## wurtzite AlN(0001) thin-film capacitor with its top and bottom Al(111) electrodes shorted together, ferroelectric: 6 cation layers, single domain, electrodes: FCC Al strained to the ferroelectric, interfaces: abrupt
r2SCAN+rVV10 results
remark: not checked against measurements; the film is so thin that its interfaces distort its middle; an electrode reconstructed
out-of-plane electric field in the film (negative if it opposes the polarization): 0.8 MV/cm